Computed values

Q: What does harmonic transition-state theory on rev-vdW-DF2 give for the reaction cyclo[CH(CH2CH3)CH2CH2CH2CH2]* → cyclo[C(CH2CH3)CH2CH2CH2CH2]* + H* on Ru(10-15) (remark: this method missed its lab check on barriers)?
A: The log10 k_f(200 °C) in s⁻¹ is 9.4, the log10 k_f(300 °C) in s⁻¹ is 10.0, the log10 k_f(400 °C) in s⁻¹ is 10.3, the log10 of the reverse rate constant in s⁻¹ at 300 °C, per site at unit coverages is 5.9 and the log10 of the reaction probability per incident gas molecule at 300 °C is 0.0.